Simulation summary

According to DD-r²SCAN + one-dimensional multiphonon theory with HSE06 coupling, the V_{O}-Sc_{Hf} complex in monoclinic hafnium oxide in P21/c (at the O site with 3 Hf neighbors (average distance 2.08 Å), spin moment 1 μB in the 0 charge state and 0 μB in the -1 charge state, with the -1 charge state in a metastable structure) (remark: other routes probably dominate; such values missed their lab check badly, and real capture can be far faster) has a direct multiphonon capture cross-section at 300 K (electron capture at charge 0) of 6.4e-18 cm².
According to HSE06, P on Si's site next to vanadium (V, which isn't a vacancy) on Si's site in 4H-SiC in P63mc (4H polytype, charge 0, spin 1, on the quasi-cubic site of Si and the quasi-cubic site of Si, about C1 symmetry, nucleus: V with 4 C at 2.01 to 2.06 Å, part of the defect and with the most spin) (remark: transition-metal guests' couplings missed their lab check; the orbital term is left out, and may be large) has a principal ⁵¹V hyperfine value (smallest in size) of -54.5 MHz, a principal ⁵¹V hyperfine value (middle in size) of -70.4 MHz, a principal ⁵¹V hyperfine value (largest in size) of -84.8 MHz and a core-polarization part of the isotropic ⁵¹V hyperfine coupling of -231 MHz.
At the rev-vdW-DF2 level, the reaction 3/2 [RhCl(CO)2]2(g) + 11/6 Si3H8(g) → Rh3Si4(s) + 3/2 SiCl2(g) + 6 CO(g) + 22/3 H2(g) (remark: this method missed its lab check, putting depositions too far uphill) shows an electronic reaction energy of -1.25 eV.
According to LAK on r²SCAN geometries, an O atom (bonded to 4 Zn; 3.18 Å from the defect) at an O vacancy holding two H (charge +2; as one H on metal and a hydroxyl; the missing O was bonded to 2 In and 2 Zn; nearest metals Zn at 1.9 Å, Zn at 1.9 Å, In at 2.6 Å, In at 2.9 Å and Zn at 3.3 Å) in a-InZnO (In:Zn = 1:5) (remark: such values missed their lab check; a learned potential made the glass) has a quadrupole coupling C_Q of ¹⁷O of -1.71 MHz.